First-principles data

Formula, Symmetry, System, Method, Result
tetragonal LaScSb, I4/mmm, -, r²SCAN+rVV10, nearest neighbours (Sc–Sb) 3.06 Å; nearest neighbours (La–Sb) 3.30 Å
monoclinic zirconia, P21/c, Ti(Zr), r2SCAN meta-GGA, transition level above valence band (+1/0) -0.24 eV; transition level above valence band (0/-1) 3.35 eV; transition level above valence band (-1/-2) 4.25 eV
AgCuAl2Te4, I-42m, Cu vacancy, HSE06 hybrid DFT, transition level above valence band (0/-1) 0.07 eV; transition level below conduction band (0/-1) 1.42 eV
orthorhombic silicon disulfide(110) surface, Ibam, "outermost layer S, subsurface S and 2 Si, from the bulk band edges", r²SCAN+rVV10, electron affinity 3.32 eV
delafossite copper aluminum oxide(01-18) surface, R-3m, "outermost layer O, subsurface CuAl, from the bulk band edges", r2SCAN meta-GGA, ionization energy 5.00 eV
orthorhombic Li2Tm3Ge3(130) surface, Cmcm, "outermost layer 2 Li, subsurface Tm2Ge2", r2SCAN meta-GGA, work function 3.63 eV
AlAs (aluminum arsenide), -, Te(As)-Te(As) complex, HSE06 hybrid DFT, binding energy (positive if they attract) (Fermi level at the valence band's top) -0.36 eV; binding energy (positive if they attract) (Fermi level at mid-gap) -0.36 eV
cubic SrBe13(111) surface, Fm-3c, "outermost layer a half layer of Be, subsurface 3 Be", r2SCAN meta-GGA, surface energy 2.21 J/m²